Calculated properties

Rb₂YAcSe₄ [P2/m] was studied in r²SCAN+rVV10 shifted to the HSE06 gap, where its direct-transition absorption onset at α = 1 × 10⁴ cm⁻¹ equals 3.25 eV, its calculated absorption onset relative to the band gap equals 0.30 eV, its direct-transition absorption onset at α = 10 × 10⁴ cm⁻¹ equals 3.56 eV, its 589 nm absorption coefficient due to k-conserving transitions equals 0.00 per μm and its maximum theoretical PV efficiency for a 0.5-micrometer-thick absorber (direct absorption only) equals 2.4 %.